DFT results

1. gaseous Cu(hfac)(NCMe), NCMe: acetonitrile, hfac: hexafluoroacetylacetonato: PBE0-D3(BJ) shortest Cu-O bond in the coordination sphere of the central atom 1.970 Å, maximum Cu-O distance between the central atom and its ligands 1.977 Å, d_Cu-N (central atom-ligand bond) 1.819 Å, central Cu atomic charge from intrinsic atomic orbitals 0.76 e, q_Bader(Cu), central atom 0.79 e
2. c-boron nitride, B vacancy, q = -3, defect density 1×10²⁰ cm⁻³, without phonon-carrier scattering: PBEsol (partly with r2SCAN force constants) + T-matrix and Boltzmann transport (remark: the same calculation in r2SCAN missed its lab check on dopants that give free carriers; the defect's scattering is probably a little low; a lower structure may have been missed; this charge state may not be the stable one) average inverse phonon lifetime due to defects at 3 THz 0.16 ns⁻¹, average inverse phonon lifetime due to defects at 4 THz 0.52 ns⁻¹, average inverse phonon lifetime due to defects at 6 THz 2.7 ns⁻¹, average inverse phonon lifetime due to defects at 8 THz 9.3 ns⁻¹, average inverse phonon lifetime due to defects at 12 THz 71 ns⁻¹, average inverse phonon lifetime due to defects at 16 THz 150 ns⁻¹
3. bcc Mo(110) / 4 atomic planes of hcp Ti(0001) / bcc W(110) junction, ordered bottom → top, 15:14:15 lateral supercell, strained ≤1.2%, close-packed directions in parallel: DFT-r2SCAN (remark: this method missed its lab check; an idealized interface) work of adhesion (between the lower Mo and the Ti) 4.77 J/m², work of adhesion between the titanium and the upper tungsten 5.09 J/m^2
4. wurtzite AlN with 8.33% Sr and 8.33% Ti on the cation sublattice, fully relaxed Al40Sr4Ti4N48 supercell, one special quasi-random structure: DFT-PBEsol (remark: not checked against measurements) a-axis lattice parameter 3.199 Å, c-axis lattice parameter 5.062 Å
5. gas-phase protolysis Ir(MeCp)(chd) + HI → Ir(chd)I + MeCpH, MeCpH: 1-methylcyclopentadiene, chd: 1,3-cyclohexadiene: PBE0-D3(BJ)//ωB97X-D3(BJ) (remark: the same calculation in ωB97M-V missed its lab check on activation energies; the saddle lies below the separated products) ΔH‡ (298 K, singlet path, vs. separated reactants) 67.6 kJ/mol
6. amorphous Al2O3 film surface with an areal OH density of 7.2/nm², reaction O-H* + MoO2Cl2 → O-MoO2Cl* + HCl at a full inhibitor layer of (diethylamino)trimethylsilane (bound by SiMe3(NEt2) + H* → SiC3H9* + C4H11N; 2.7 per nm²), A = 1.11 nm² per cell: ωB97M-V//r2SCAN+rVV10 (remark: not checked against measurements; one patch of a glass that a learned potential made; the slab has a lower form) ETS relative to the separated reactants 0.16 eV, surface reaction barrier starting from the adsorbed state 0.77 eV, adsorbed-product state energy with respect to the isolated reactants -0.45 eV, reaction energy including product desorption, relative to the separated reactants -0.32 eV
7. NH2⁻ formation from gaseous SnF(NH2)2 by electron-induced ion-pair dissociation, leaving SnF(NH2)⁺: ωB97M-V//ωB97X-D3(BJ) (remark: not checked against measurements) thermodynamic threshold energy at 0 K 9.51 eV
8. rhombohedral CaSi2 (calcium disilicide) [R-3m, no. 166], native Si interstitial: LAK + defect scattering theory (remark: not checked against measurements; another form may be the real one) direction-averaged residual resistivity per atomic percent in the dilute limit 25.9 μΩ cm per at.%
9. cubic BAs [F-43m], Mo on B's site, charge +1, 2 unpaired electrons, no free-carrier scattering: HSE06 (partly with r2SCAN force constants) + T-matrix and Boltzmann transport (remark: the same calculation in r2SCAN missed its lab check on dopants that give free carriers; leaves out scattering by the defect's spin or reorientation; from a small supercell, whose images affect the defect strongly) κph (T = 300 K, n_def = 1 × 10¹⁷ cm⁻³) 1570 W/(m·K), phononic thermal conductivity at room temperature with 1 × 10¹⁸ defects per cubic centimeter 1250 W/(m·K), 300 K lattice thermal conductivity at a defect density of 1E19 cm-3 487 W/(m·K), lattice thermal conductivity (LTC) with 1 × 10^20 defects/cm^3 at room temperature 119 W/(m·K)
10. the gas-phase reaction BH2(vinyl) → BH + C2H4: ωB97M(2)//PBE0-D3(BJ) (remark: not checked against measurements; the saddle lies below the separated products) Δ‡H at 298 K (one step) 240.9 kJ/mol
11. gaseous GeMeI3, name: triiodo(methyl)germane: ωB97X-D3(BJ) distance between Ge and C 1.934 Å, Ge–I distance (center to ligand) 2.477 Å, C-Ge-I bond angle 110 °, θ(I–Ge–I) 109 °
12. Zn2 cluster on W(110), without surface reaction: DFT-PBEsol (remark: the same calculation in r2SCAN+rVV10 missed its lab check) energy of the heaped or upright form less the flat-lying form 1.37 eV